HSE06 on r2SCAN geometries gives amorphous SnO₂ with one added K atom (Fermi level at mid-gap) (remark: not checked against measurements; a learned potential made the glass) an energetically favored charge state of 1 e.

r2SCAN+rVV10 on r2SCAN geometries predicts that amorphous Si₃N₄ with one added Pd atom (Fermi level at mid-gap) (remark: not checked against measurements; a learned potential made the glass; the guest binds to a flaw of the glass in some cells) has an energetically favored charge state of 0.00 e.

HSE06 on r2SCAN geometries predicts that interstitial Zn at the Sb core of the 30° Shockley partial in AlSb (F-43m) (Burgers vector 1/6⟨112⟩, line along ⟨110⟩, glide plane (111), core structure: glide set, with its core atoms paired along the line, one defect per 17.5 Å of line) (remark: not checked against measurements) has a stable q (core site, E_F − E_V = E_g/2) of 0.00 e, a stable q (bulk site, E_F − E_V = E_g/2) of 0.00 e, a charge transition level ε(+2/+1) in the bulk, relative to the VBM of 0.38 eV and a charge transition level ε(+1/0) in the bulk, relative to the VBM of 0.61 eV.

r2SCAN+rVV10 on r2SCAN geometries gives Y interstitial in amorphous SiBCN with an H content of 8% (Fermi level at mid-gap) (remark: not checked against measurements; the glass is a bond-switching model; the cell was lower at charge 0, which isn't counted; the guest binds to a flaw of the glass in some cells) an energetically favored charge state of 1 e.

HSE06 on r2SCAN geometries gives interstitial H at the core of the 90° Shockley partial dislocation with As core atoms in AlAs (F4̄3m) (Burgers vector 1/6⟨112⟩, line along ⟨110⟩, glide plane (111), core structure: glide set, with the double-period reconstruction, one defect per 16.1 Å of line) (remark: not checked against measurements) a stable q (core site, E_F − E_V = E_g/2) of -1 e, a stable q (bulk site, E_F − E_V = E_g/2) of -1 e and a charge transition level ε(+1/-1) in the bulk, relative to the VBM of 1.04 eV.

HSE06 on r2SCAN geometries predicts that N interstitial at the Lomer dislocation in Ge (Fd3̄m) (Burgers vector 1/2⟨110⟩, line along ⟨110⟩, glide plane (001), core structure: 5/7 ring, one defect per 16.1 Å of line) (remark: not checked against measurements; an electronic state is unsure; the crystal between the cell's cores is strongly sheared) has a thermodynamically stable defect charge state at the core, E_F at 12% of the band gap above the VBM of 1 e, a most stable charge state in the bulk with the Fermi level 12% of the way up the gap of 1 e and a charge transition level ε(+1/-1) in the bulk, relative to the VBM of 0.34 eV.

r2SCAN predicts that amorphous Zn₂SiO₄ with one added La atom (Fermi level at mid-gap) (remark: not checked against measurements; a learned potential made the glass) has an energetically favored charge state of 3 e.

HSE06 on r2SCAN geometries gives amorphous La₂O₃ with one added Bi atom (Fermi level at mid-gap) (remark: not checked against measurements; a learned potential made the glass; this method may prefer other sites) an energetically favored charge state of 1 e.